lithium barium silver hydride LiBa2AgH6 (space group #123) by a calculation of effective masses (r2SCAN on HSE06's structure, without spin-orbit coupling) -> hole mass in the lightest direction 0.17 mₑ, hole mass in the heaviest direction 0.21 mₑ, holes' distance to the next band at their edge 1.18 eV, electrons' least distance to the next band, among the states near their edge 0.00 eV, holes' least distance to the next band, among the states near their edge 1.13 eV